compound, symmetry, theory, remark, density of states within about 0.4 eV of the Fermi energy [states/eV per atom]
HfTe2, P63mc, DFT (LDA), doubtful, 0.242
Nb2TiGe2, P4/mbm, DFT-r2SCAN, -, 0.375